{"formula": "V₄RhCr₃Ca₈O₂₄", "sg": "P1̄", "xc": "r2SCAN+U", "calculated E_gap [eV]": 0.94}
{"formula": "Ca5YPbCBiO", "sg": "Pmmm", "xc": "revTPSS", "magnetization M [μ_B/atom]": 0.00}
{"formula": "ordered Ta₀.₅Nb₀.₅N", "sg": "P6̄m2", "xc": "r2SCAN", "theoretical density [g/cm^3]": 11.58, "formation energy with respect to competing phases [meV/atom]": 15, "atomization energy per atom [eV atom⁻¹]": 7.30, "N(EF) [per eV per atom]": 0.04}
{"formula": "Bi₁₁La₁₃O₂₄Se₁₂", "sg": "Amm2", "xc": "HSE06", "calculated E_gap [eV]": 2.76}